WC gives SrGa6 (P4/mmm) a density of electronic states g(E) within roughly 0.4 eV on either side of the Fermi level of 0.307 states/eV per atom.

SCAN+rVV10 predicts that a neutral Pt-on-Ga antisite in Pt4GaSn (P4/mmm) (24-atom cell) has a density of electronic states g(E) within roughly 0.4 eV on either side of the Fermi level of 0.465 states/eV per atom.

SG4 predicts that hexagonal TaCu2 intermetallic (P6/mmm, hexagonal) has a density of electronic states g(E) within roughly 0.4 eV on either side of the Fermi level of 0.334 states/eV per atom.

DFT-r2SCAN predicts that neutral Mg on the Zn site (MgZn) in tetragonal Mg3Pt4Zn intermetallic (I4/mmm, tetragonal) (32-atom supercell) has a density of electronic states g(E) within roughly 0.4 eV on either side of the Fermi level of 0.232 states/eV per atom.

DFT-r2SCAN predicts that Cd replacing Ru (CdRu) (site 2 of 2) in nine-layer rhombohedral barium ruthenate (substitution level 1/6) has a density of electronic states g(E) within roughly 0.4 eV on either side of the Fermi level of 0.602 states/eV per atom.

DFT-HSE06 predicts that LaNi9In2 (P4/mbm) has a density of electronic states g(E) within roughly 0.4 eV on either side of the Fermi level of 0.391 states/eV per atom, a spin polarization near the Fermi level of -16.62 % and a maximum site-projected spin moment of 0.946 μB.

vdW-DF-cx predicts that Au replacing Ir (AuIr) in hexagonal Zr5Ir3 intermetallic (P63/mcm, hexagonal) (8.33% Au-doped) has a density of electronic states g(E) within roughly 0.4 eV on either side of the Fermi level of 0.908 states/eV per atom.

HSE12 gives As substituting for P (next to 2 P and 2 W) in WP4 (C2/c) (1 in 24) a density of electronic states g(E) within roughly 0.4 eV on either side of the Fermi level of 0.049 states/eV per atom.